At the ωB97X-D3(BJ) level, the encounter complex in the gas-phase protolytic reaction of W(CH3O)2Cl3 with CH3OH yielding W(CH3O)3Cl2 and HCl (spin doublet) shows a length of the W–Cl bond that is cleaved in the reaction of 2.42 Å, a MBO of the W–Cl bond that breaks in the reaction of 0.81, a length of the H–O bond that is cleaved in the reaction of 0.97 Å, a MBO of the H–O bond that breaks in the reaction of 0.91, a W-O bond distance (bond that forms during the reaction) of 2.19 Å and a W-O MBO (bond formed on reaction) of 0.40. At the ωB97X-D3(BJ) level, the transition structure for formation of WO(CH3)Cl3 and In(CH3)2Cl via gas-phase ligand exchange of WOCl4 with In(CH3)3 (2-step reaction in the singlet state, step 1) shows a length of the W–Cl bond that is cleaved in the reaction of 2.44 Å, a MBO of the W–Cl bond that breaks in the reaction of 0.70, a length of the In–C bond that is cleaved in the reaction of 2.29 Å, a MBO of the In–C bond that breaks in the reaction of 0.58, a W-C bond distance (bond that forms during the reaction) of 2.57 Å and a W-C MBO (bond formed on reaction) of 0.45. According to ωB97X-D3(BJ), the vapor-phase ligand metathesis of WOCl4 with In(CH3)3 giving WO(CH3)Cl3 and In(CH3)2Cl has a r(W–Cl) of the reacting bond in the first reactant of 2.28 Å, a Mayer bond order of the first reactant's reacting tungsten–chlorine bond of 1.10, a q(W) (Hirshfeld, reactant 1) of 0.69 e, a second reactant's reacting In–C bond length of 2.15 Å, an In-C Mayer BO (reacting bond, reactant 2) of 1.03 and a Hirshfeld charge on In in the second reactant of 0.60 e.